{"compound": "MgPbSeTe", "space_group": "R3m, no. 160", "method": "PBEsol", "hole effective mass (harmonic mean over directions) [m₀]": 0.274, "G_VRH [GPa]": 26.29, "modulus of elasticity (Hill average) [GPa]": 67.53, "C11 [GPa]": 83.88, "C12 [GPa]": 32.81}
{"compound": "HfSc₂MgO₆", "space_group": "R3, no. 146", "method": "HSE06", "remark": "doubtful", "hole effective mass (harmonic mean over directions) [m₀]": 1.314}